| crystal | symmetry | functional | remark | result |
|---|---|---|---|---|
| TaCo3Si5 | I-4m2 | DFT-PBEsol | without LO-TO splitting | maximum zone-center phonon frequency (no LO-TO splitting) 396 cm^-1 |
| La2Cu2Se5 | P4_2/m | DFT-HSE06 | - | average DOS within approximately ±0.4 eV of the Fermi level 0.259 states/eV per atom |